ordered CdI0.5Cl2.5 in C2, No. 5 was studied in DFT-HSE06, where its electron effective mass m* equals 1.33 m_0.
Within DFT-HSE06, ordered BaZn0.75Hg0.25As in P1, No. 1 is found to have an electron effective mass m* of 0.42 m_0.
Within OFR2, ordered BeCdSe0.5S1.5 in Pm, No. 6 is found to have an electron effective mass m* of 0.24 m_0.
Within HSE06+D3(BJ), Te4O4Se3S in Cm is found to have an electron effective mass m* of 0.23 m_0.
Within AM05+U, LuBiV2O8 in I-4, No. 82 (remark: doubtful) is found to have an electron effective mass m* of 3.00 m_0.
ordered AuAlSTe0.5Se0.5 in P1, No. 1 was studied in DFT-r2SCAN, where its electron effective mass m* equals 0.58 m_0.
Sr3BaS4 in Pm-3m was studied in DFT-r2SCAN, where its electron effective mass m* equals 0.43 m_0.
Within SCAN+rVV10, InGa3S4Te2 in P1 is found to have an electron effective mass m* of 0.23 m_0.
Within DFT-PBEsol, Rb3Ag3Sb2 in R-3m, No. 166 is found to have an electron effective mass m* of 0.30 m_0.
Within DFT-r2SCAN, ordered Sn0.5Ge0.5S in Cm, No. 8 (remark: doubtful: it relaxed to a cell whose proportions differ from the given one's by over 8%) is found to have an electron effective mass m* of 0.25 m_0.
Within DFT-HSE06, CsRbNa2Se2 in P4mm is found to have an electron effective mass m* of 0.26 m_0.
Within DFT-PBEsol, BaSnPbO3 in Cc is found to have an electron effective mass m* of 0.74 m_0.
Cs2TaSBr5 in I4mm was studied in TASK (remark: doubtful), where its electron effective mass m* equals 1.90 m_0.
Within EV93, BaSrSbF in P4/nmm is found to have an electron effective mass m* of 1.11 m_0.
Within DFT-PBEsol, Ca4BiTe2Br in I4/mmm, No. 139 (remark: doubtful) is found to have an electron effective mass m* of 0.35 m_0.
Within TM, Ga2SnS in I-42d, No. 122 is found to have an electron effective mass m* of 0.05 m_0.
Within DFT-r2SCAN, Sr2TlInCl2Br4 in Pm, No. 6 is found to have an electron effective mass m* of 0.86 m_0.
ordered In1.5Ga0.5S3 in R3, No. 146 was studied in r2SCAN+D3(BJ)-ATM, where its electron effective mass m* equals 0.10 m_0.
Within DFT (LDA), ordered Cs0.5K0.5O in C2/c, No. 15 is found to have an electron effective mass m* of 0.94 m_0.
Within vdW-DF3-opt2, AlGeTe3 in P-31m (remark: doubtful) is found to have an electron effective mass m* of 0.38 m_0.
Fr2ZnF4 in I4/mmm, No. 139 was studied in HSEsol+SOC, where its electron effective mass m* equals 0.35 m_0.
Within DFT-PBEsol, Ca2CdTe2S in Immm, No. 71 is found to have an electron effective mass m* of 0.62 m_0.
Y2InTaO7 in Ama2, No. 40 was studied in DFT-PBEsol, where its electron effective mass m* equals 0.55 m_0.
K2ZnO2 in I4/mmm, No. 139 was studied in DFT-r2SCAN, where its electron effective mass m* equals 0.64 m_0.
AgHg2AlS4 in I-42m, No. 121 was studied in DFT-PBEsol, where its electron effective mass m* equals 0.09 m_0.
Within mBJ, Sr2BiSbO6 in R-3 is found to have an electron effective mass m* of 0.47 m_0.
Within r2SCAN+D3(BJ)-ATM, ordered Sr0.5Ca0.5TiN2 in P4mm, No. 99 (remark: doubtful) is found to have an electron effective mass m* of 0.30 m_0.
CsAcF4 in P4/mmm, No. 123 was studied in DFT-r2SCAN, where its electron effective mass m* equals 0.54 m_0.
Within DFT-r2SCAN, SrZnOTe in P63mc is found to have an electron effective mass m* of 0.22 m_0.
CuSiPS in R3m, No. 160 was studied in TASK, where its electron effective mass m* equals 0.35 m_0.
Within DFT-PBEsol, BaPtH2 in R-3m, No. 166 (remark: doubtful: it relaxed to a cell whose proportions differ from the given one's by over 8%) is found to have an electron effective mass m* of 0.43 m_0.
Within DFT-HSE06, MgBe3S2Te2 in R3m is found to have an electron effective mass m* of 0.38 m_0.